Computed values

DFT (r2SCAN) run on S diffusion along the (20-21)[1-210] symmetric tilt grain boundary in hcp Ru (remark: this method missed its lab check) finished: energy of the substitutional S above the most stable state of S there = 0.00 eV, energy of the pair of substitutional S and a vacancy on Ru sites above the most stable state of S there = 0.68 eV, energy of the S interstitial or interstitialcy above the most stable state of S there = 0.98 eV